Simulation summary

1. nitrogen vacancy near the Si3N4/Si(111) interface, 1.2 Å from interface 2 in a-Si3N4, coordinated by 3 Si: HSE (remark: one site in one model) total spin magnetization in charge state 0 1 μB, shortest Si–Si internuclear distance across the vacancy with defect charge q = 0 2.75 angstrom, largest atomic Hirshfeld spin population, on Si, charge state 0 0.31 μB
2. Zn2SnO4 (P4122), Cl interstitial defect (Cl_i), dopant-favourable growth limit, μ_Cl − μ_Cl(elemental) = -1.2 eV: r2SCAN with HSE06 band edges (remark: a lower state may be missing; not checked against measurements) defect formation energy of the +1 charge state for EF at the valence band edge 2.54 eV, defect formation energy of the 0 charge state for EF at the valence band edge 5.64 eV, defect formation energy of the -1 charge state for EF at the valence band edge 7.98 eV, formation energy (EF = Eg/2) 4.17 eV
3. amorphous indium-gallium oxide (3:1 In:Ga), O atom (bonded to 1 In and 2 Ga; 2.98 Å from the defect) at an O vacancy (charge +2; the missing O was bonded to 1 In and 2 Ga; nearest metals Ga at 2.1 Å, In at 2.3 Å, Ga at 2.8 Å, In at 3.4 Å and Ga at 3.4 Å): HSE06 on r2SCAN geometries (remark: such values missed their lab check; a learned potential made the glass; includes a lasting rearrangement of the glass) electric quadrupole coupling constant C_Q of the O-17 nucleus 3.55 MHz
4. wurtzite GaN (P63mc), Y migration by the vacancy mechanism, path: the lowest for long-range travel within one plane, on Ga's site, paired with a vacancy of Ga, charge -3: GGA-PBEsol (remark: a rival form or path lies close; not checked against measurements) ΔVm (> 0 if the migration barrier rises under compression) 3.9 Å^3, biaxial strain sensitivity of the activation energy for migration, (001) plane, tension positive -135 meV/%, lowest (signed) strain coefficient of the migration energy among orientations, under uniaxial tension along [100] -52 meV/%, largest (most positive) strain coefficient of the migration energy among orientations, under uniaxial tension along [100] -33 meV/%
5. reaction CH* → C* + H* on Ni/Si-terminated NiSi(010) (axes b < a < c): harmonic transition-state theory on r2SCAN+rVV10//rev-vdW-DF2 (remark: the same calculation in rev-vdW-DF2 missed its lab check on barriers) log10 k_fwd (s⁻¹) at 200 °C 3.4, log10 k_fwd (s⁻¹) at 300 °C 5.1, log10 k_fwd (s⁻¹) at 400 °C 6.3, log10 of the reverse rate constant in s⁻¹ at 300 °C, per site at unit coverages 7.8
6. SnH2I⁺ formation from gas-phase SnH3I (e⁻ + SnH3I → SnH2I⁺ + H + 2e⁻): ωB97M-V//ωB97X-D3(BJ) (remark: not checked against measurements) 0 K thermochemical limit for the reaction 10.64 eV
7. gaseous SnFCl3⁺, doublet, cation of: trichlorofluorotin: ωB97X-D3(BJ) Sn Hirshfeld charge 0.83 e, F Hirshfeld charge -0.20 e, lowest net atomic charge on Cl from Hirshfeld population analysis 0.04 e, most positive Hirshfeld charge on a single Cl atom 0.16 e, Hirshfeld spin population on the Sn atom 0.01, Hirshfeld spin population on the F atom 0.00
8. initially clean InP(110) with 0.7 adsorbed HF molecules per nm², 1.47 nm² slab cell: HSE06//r2SCAN+rVV10 (remark: r2SCAN+rVV10 missed its lab check on level shifts) E_HOMO of the slab's top half (vs. vacuum level) -5.88 eV, lowest unoccupied state in the upper half of the slab, referenced to the vacuum level -4.05 eV
9. gas-phase dissociation n-C3F7OCH3 → CH3OCF2CFCF3 + F, parent molecule: heptafluoropropyl methyl ether: r2SCAN-D4//ωB97X-D3(BJ) (remark: not checked against measurements) bond dissociation energy at 0 K 4.83 eV
10. amorphous indium-zinc oxide (1:5 In:Zn), Zn atom (neighbours O at 1.94, 1.96, 1.96 and 2.14 Å; nearest metal Zn at 2.82 Å; 1.97 Å from the defect) at an O vacancy (charge +1; the missing O was bonded to 2 In and 2 Zn; nearest metals Zn at 2.0 Å, In at 2.3 Å, Zn at 2.5 Å, In at 2.9 Å and Zn at 3.3 Å): HSE06 on r2SCAN geometries (remark: not checked against measurements; a learned potential made the glass; it may ionize in a larger cell; the isotropic part lacks core polarization; this form is never the stable one in HSE06) ⁶⁷Zn isotropic hyperfine parameter A_iso 59.9 MHz, principal ⁶⁷Zn hyperfine coupling constant of smallest magnitude 56.0 MHz, principal ⁶⁷Zn HFCC (middle in magnitude) 58.2 MHz, principal ⁶⁷Zn HFCC (largest in magnitude) 65.6 MHz
11. gas-phase dissociative electron attachment e⁻ + Si2H5(NiPr2) → SiH3SiHN(CH(CH3)2)2⁻ + H, parent molecule: (diisopropylamino)disilane: CCSD(T)//ωB97X-D3(BJ) (remark: not checked against measurements) 0 K thermochemical limit for the reaction 2.14 eV
12. uncovered (110) face of molybdenum, Cl atom (in Cl3Mo; bonded to Mo, and to Mo of the surface) of the adsorbed product of the step MoCl4* → MoCl3* + Cl* (earlier: MoCl5 dissociates at its bond to Cl), surface coverage 0.89 nm⁻²: r2SCAN+rVV10 (remark: the product may have lower forms) r(Cl-Mo) 2.46 angstrom, adsorbate–substrate bond distance d(Cl–Mo) 2.51 angstrom, height above the topmost non-hydrogen atom of the adsorbate-free surface 2.6 angstrom